Computed values

Within DFT (PBEsol), NiTaB in #62 is found to have a volume per atom of 10.7 A^3/atom. Within HSE06+D3, Ti3Sb2S8 in #166 is found to have an E_form of -1.01 eV/atom. Er(OH)Se in C2/m was studied in r2SCAN+rVV10, where its volume per atom equals 15.6 A^3/atom. Within r2SCAN+U+rVV10, CrAuF7 in #1 is found to have a crystallographic density D_x of 5.11 g cm⁻³ and a formation energy with respect to competing phases of 90 meV per atom. Ba5NiO2 in P-3m1 was studied in r2SCAN meta-GGA, where its crystallographic density D_x equals 4.73 g cm⁻³, its formation energy with respect to competing phases equals 126 meV per atom, its cohesive energy of the solid equals 3.84 eV/atom and its D(E_F) equals 0.53 per eV per atom. Bi2Tc2O7 in Ima2 was studied in r2SCAN meta-GGA, where its volume per atom equals 13.4 A^3/atom. Ag2Fe3HfAs4 in #129 was studied in r2SCAN+rVV10 (remark: the magnetic order is undecided), where its largest site-resolved magnetic moment equals 2.85 μ_B, its μ_0M equals 0.00 T, its magnitude of the spin polarization at the Fermi level equals 0.00 % and its energy of the lowest non-ferromagnetic order relative to the ferromagnetic state equals -1 meV per magnetic atom. AlSeF7 in #1 was studied in HSE06 hybrid DFT, where its theoretical direct gap E_g^dir equals 7.07 eV and its theoretical band gap including spin-orbit coupling equals 7.05 eV.